Formula & Case & Method & Remark & E_rel vs. AbbA BcA stacking [meV per unit cell] & Spacing of the atomic planes bounding the van der Waals gap [Å] & Electrostatic potential of the top vacuum region relative to the bottom one [mV] \\
\hline
a bilayer of PtSSe (Se-Pt-S from the bottom) on GaS with its upper layer shifted 1/6 of the cell's long diagonal from AbbA AbC stacking & sites lettered from the bottom, anions in capitals, strained to a common lattice, AbbA BcA is at 1/3 & r²SCAN+rVV10 & not checked against measurements & 40.64 & 3.588 & -802.7 \\